Calculated properties

beta-trisilicon tetranitride, complex of an O interstitial and an O interstitial (Oᵢ–Oᵢ), charge -1, spin 1/2, about C1 symmetry, nucleus: N with 3 Si at 1.68 to 1.73 Å, 2.39 Å from the atom with the most spin / DD-PBE0 on HSE06 geometries / isotropic part of the nitrogen-14 hyperfine tensor: 18.9 MHz / dipolar hyperfine coupling T of ¹⁴N (A∥ = A_iso + 2T): 3.71 MHz / ¹⁴N NQCC: -1.84 MHz / spin-up minus spin-down electron count in the atom's Voronoi cell: 0.066 electrons